HfZrO4 (P21), Sb on Zr's site, an ordered alloy, with the pure elements as reservoirs; rev-vdW-DF2 with HSE06 band edges (remark: not checked against measurements); formation energy with Fermi level in mid gap: 7.33 eV; most stable charge with Fermi level in mid gap: 1 e